Simulation summary

Task: estimate the HISS+SOC result for Mo$_3$W$_2$S$_9$Se (space group Cm).
Answer: calculated band gap 1.5 eV

Q: What does HISS give for La2Ni3PtGe4 (space group P-4m2)?
A: The calculated band gap is 0.0 eV.

Q: What does vdW-DF-cx give for the (100) Sn$_2$Ru surface (space group I4/mcm) (15.9 Å thick)?
A: The calculated band gap is 0.0 eV.

Q: What does HSE give for the (100) ZnCaBaP$_2$ surface (space group Cmc2$_1$) (8.3 Å thick)?
A: The calculated band gap is 1.5 eV.

Q: What does HISS give for the (001) surface of V4Pd5 (space group I4/mmm) (5.5 Å film)?
A: The calculated band gap is 0.0 eV.

Task: estimate the HSE result for the (101) Mg$_4$CaBa$_5$ surface (space group P4/mmm) (12.7 Å thick).
Answer: calculated band gap 0.0 eV

Task: estimate the HSE result for a thin film exposing the (001) face of GaNbF$_6$ (approximately 13 Å thick, indexed in the ordered unit cell, with Br on the outermost F sites).
Answer: calculated band gap 3.7 eV

Q: What does HSE give for a thin film exposing the (100) face of Ga$_3$ZnCa (ca. 8 Å thick)?
A: The calculated band gap is 0.0 eV.